First-principles data

CsReBr$_{2}$Cl$_{2}$ (C2/c) by r²SCAN+rVV10 => energetic preference for ferromagnetism over the lowest-lying alternative ordering -97 meV per magnetic atom
MnF3 (C2/c) by r²SCAN+U => energetic preference for ferromagnetism over the lowest-lying alternative ordering 8 meV per magnetic atom
Cs$_{2}$CdPdCl$_{6}$ (Fm$\bar{3}$m) by r2SCAN meta-GGA => energetic preference for ferromagnetism over the lowest-lying alternative ordering -110 meV per magnetic atom
Sr$_{2}$Mn$_{2}$CuP$_{2}$N (Immm) by r2SCAN meta-GGA => energetic preference for ferromagnetism over the lowest-lying alternative ordering -501 meV per magnetic atom
FeO(OH)·2H$_{2}$O (P2$_{1}$) by r²SCAN+rVV10 => energetic preference for ferromagnetism over the lowest-lying alternative ordering -273 meV per magnetic atom
FeBe$_{3}$ (R$\bar{3}$m) by r2SCAN meta-GGA => energetic preference for ferromagnetism over the lowest-lying alternative ordering 37 meV per magnetic atom
BiNiF$_{6}$ (R$\bar{3}$) by r²SCAN+U => energetic preference for ferromagnetism over the lowest-lying alternative ordering 25 meV per magnetic atom
Tl$_{2}$CuMnFeS$_{4}$ (P4$_{2}$22) by r²SCAN+rVV10 => energetic preference for ferromagnetism over the lowest-lying alternative ordering -312 meV per magnetic atom
Ni$_{3}$Pd$_{4}$H$_{2}$ (I$\bar{4}$m2) by r2SCAN meta-GGA => energetic preference for ferromagnetism over the lowest-lying alternative ordering -5 meV per magnetic atom
NaMn$_{3}$O$_{6}$H$_{2}$ (C2/m) by r2SCAN meta-GGA => energetic preference for ferromagnetism over the lowest-lying alternative ordering -62.9 meV per magnetic atom
CsFeO$_{2}$ (P2$_{1}$2$_{1}$2$_{1}$) by r²SCAN+U => energetic preference for ferromagnetism over the lowest-lying alternative ordering -349 meV per magnetic atom
Y$_{3}$CI$_{3}$ (P$\bar{3}$1m) by r2SCAN meta-GGA => energetic preference for ferromagnetism over the lowest-lying alternative ordering 7 meV per magnetic atom